Calculated properties

formula & symmetry & functional & remark & Pugh's ductility index (B/G) & compressional wave velocity [km s⁻¹] & S-wave velocity V$_{S}$ [km s⁻¹] & Debye sound velocity v$_{D}$ [km s⁻¹] & Debye temperature [K] & κ$_{ph}$,min [W/(m·K)] \\
\hline
Br5 Pb2 Rb1 & I4/mcm, no. 140 & r²SCAN+rVV10 & - & 1.70 & 2.51 & 1.44 & 1.60 & 150 & 0.30 \\
Ca2Ga2GeO7 & P21 & r2SCAN & - & 2.72 & 5.80 & 2.88 & 3.23 & 405 & 1.1 \\
YNi3Rh2 & Cmmm & r2SCAN & metallic, and in good metals electrons carry most of the heat & 2.30 & 5.70 & 2.99 & 3.34 & 408 & 1.1 \\
Fe1 Mg1 O6 Sn2 & P1, no. 1 & r²SCAN+U & - & 2.46 & 6.47 & 3.32 & 3.72 & 491 & 1.4 \\
Al8 C7 Zr1 & R$\bar{3}$m, no. 166 & r2SCAN & - & 1.36 & 10.1 & 6.15 & 6.79 & 892 & 2.4 \\
Au1 Ru2 Sc3 & P4/mmm, no. 123 & r2SCAN & metallic, and in good metals electrons carry most of the heat & 2.25 & 5.08 & 2.68 & 3.00 & 345 & 0.87 \\
Fe3 Si5 Sm2 & P4/mnc, no. 128 & r2SCAN & metallic, and in good metals electrons carry most of the heat & 1.26 & 6.19 & 3.84 & 4.24 & 509 & 1.3 \\
Nb6 Pt1 Ta1 & Pm$\bar{3}$, no. 200 & r2SCAN & metallic, and in good metals electrons carry most of the heat & 2.72 & 5.23 & 2.60 & 2.91 & 332 & 0.85 \\
La6AsP3S2 & C2/m & r²SCAN+rVV10 & metallic, and in good metals electrons carry most of the heat & 1.70 & 5.13 & 2.95 & 3.27 & 324 & 0.68 \\
Ba1 In4 Ir1 & Pmma, no. 51 & r2SCAN & metallic, and in good metals electrons carry most of the heat & 1.74 & 3.38 & 1.93 & 2.14 & 216 & 0.46 \\
Fe1 O6 Si2 Zn1 & C2/c, no. 15 & r²SCAN+U & - & 1.79 & 6.47 & 3.66 & 4.07 & 540 & 1.5 \\
As2 Ir1 Sr1 & Cmcm, no. 63 & r2SCAN & metallic, and in good metals electrons carry most of the heat & 2.67 & 4.04 & 2.02 & 2.27 & 243 & 0.58 \\
Au4 Sc5 Zr1 & P4/mmm, no. 123 & r2SCAN & metallic, and in good metals electrons carry most of the heat & 2.42 & 4.14 & 2.13 & 2.39 & 261 & 0.63 \\
Ag2 Cr2 O7 & C2/m, no. 12 & r2SCAN & - & 3.35 & 4.05 & 1.87 & 2.11 & 258 & 0.73 \\
Co1 Ge1 Ni1 O4 & Imma, no. 74 & r²SCAN+U & - & 2.39 & 7.28 & 3.77 & 4.22 & 580 & 1.8 \\
Ir1 Mg1 Ni1 & Imma, no. 74 & r2SCAN & metallic, and in good metals electrons carry most of the heat & 2.29 & 5.14 & 2.70 & 3.02 & 369 & 0.99 \\
C$_{9}$H$_{14}$Br$_{2}$N$_{4}$ & P2$_{1}$/m, no. 11 & r²SCAN+rVV10 & - & 2.17 & 3.38 & 1.81 & 2.02 & 276 & 0.82 \\
fluorite-type UN$_{2}$ & - & r2SCAN & - & 2.64 & 5.79 & 2.91 & 3.26 & 422 & 1.2 \\
Ga1 La3 Ni1 S7 & P6$_{3}$, no. 173 & r2SCAN & - & 2.10 & 4.50 & 2.43 & 2.71 & 285 & 0.65 \\
Cr1 Mo1 P1 & P$\bar{6}$2m, no. 189 & r2SCAN & metallic, and in good metals electrons carry most of the heat & 2.44 & 6.49 & 3.34 & 3.74 & 473 & 1.3 \\
Ag1 Rh1 S2 & R3m, no. 160 & r2SCAN & - & 3.46 & 4.64 & 2.12 & 2.39 & 271 & 0.72 \\
Fe1 Mg1 O3 & R$\bar{3}$, no. 148 & r²SCAN+U & - & 1.92 & 8.11 & 4.50 & 5.01 & 693 & 2.1 \\
Ce2 O4 Se1 Si1 & Pbcm, no. 57 & r²SCAN+U & - & 2.04 & 5.44 & 2.96 & 3.31 & 392 & 1.0 \\
Al1 Ga4 Pd3 Sr2 & P$\bar{4}$m2, no. 115 & r2SCAN & metallic, and in good metals electrons carry most of the heat & 3.56 & 4.09 & 1.85 & 2.08 & 228 & 0.58 \\
Ba2 Bi3 Pd1 & Pmm2, no. 25 & r²SCAN+rVV10 & metallic, and in good metals electrons carry most of the heat & 3.78 & 2.58 & 1.14 & 1.29 & 117 & 0.25 \\
SrMg2RhGa & P4/mmm & r2SCAN & metallic, and in good metals electrons carry most of the heat & 2.30 & 4.58 & 2.40 & 2.69 & 277 & 0.63 \\
Ag3 Ba2 Bi4 Ca1 & P$\bar{4}$m2, no. 115 & r²SCAN+rVV10 & metallic, and in good metals electrons carry most of the heat & 2.25 & 3.04 & 1.61 & 1.79 & 171 & 0.36 \\
Fe5 O24 P6 Sb1 & P1, no. 1 & r²SCAN+U & - & 3.14 & 7.41 & 3.50 & 3.94 & 509 & 1.5 \\
Y6SbAs2Se3 & C2/m & r²SCAN+rVV10 & metallic, and in good metals electrons carry most of the heat & 1.57 & 5.04 & 2.95 & 3.27 & 334 & 0.71 \\
Cr1 Ga1 O8 Pt2 & Cmmm, no. 65 & r2SCAN & metallic, and in good metals electrons carry most of the heat & 2.46 & 6.60 & 3.39 & 3.79 & 519 & 1.6 \\
Ni6 Zn2 Zr3 & Im$\bar{3}$m, no. 229 & r2SCAN & metallic, and in good metals electrons carry most of the heat & 2.06 & 5.56 & 3.02 & 3.37 & 415 & 1.1 \\
Ba2Pd7ZnP3 & I-4m2 & r2SCAN & metallic, and in good metals electrons carry most of the heat & 3.07 & 4.21 & 2.00 & 2.25 & 254 & 0.65 \\